According to PBEsol on HSE06+D3(BJ) geometries, a Se vacancy with added 2 H (charge -1; spin moment 1 μB; 2.0 Å into the monolayer WSe2 from the interface; nearest its centre are H at 0.9 Å, H at 0.9 Å and W at 2.3 Å) in a stack of a-HfO2/1L-WSe2 heterostructure (remark: atoms' shifts narrowly missed their lab check; one small model of the interface) has a change in W 4f binding energy on introducing the defect (initial-state model, 2-atom average at 2.3 Å from the defect centre) of -0.56 eV, an initial-state shift in the 4f binding energy of one tungsten atom caused by the defect centered 2.4 Å away of -0.80 eV, an initial-state shift in the 3d binding energy of one selenium atom caused by the defect centered 3.0 Å away of -0.36 eV, a change in Se 3d binding energy on introducing the defect (initial-state model, 2-atom average at 3.2 Å from the defect centre) of -0.35 eV, a change in Se 3d binding energy on introducing the defect (initial-state model, 2-atom average at 3.3 Å from the defect centre) of -0.30 eV and a change in Se 3d binding energy on introducing the defect (initial-state model, 2-atom average at 3.4 Å from the defect centre) of -0.32 eV.
At the PBEsol on r²SCAN geometries level, an O vacancy (1.9 Å into the monoclinic HfO2(010) from the electrode's outer plane; nearest its centre are Hf at 2.0 Å, Hf at 2.0 Å and W at 2.0 Å) in a stack of W(110)/m-HfO2(010)/W(110) stack with 5.6 extra O atoms per nm² (remark: atoms' shifts narrowly missed their lab check; one small model of the interface) shows a change in W 4f binding energy on introducing the defect (initial-state model, 2-atom average at 3.5 Å from the defect centre) of 0.01 eV and an initial-state shift in the 4f binding energy of one hafnium atom caused by the defect centered 3.7 Å away of 0.02 eV.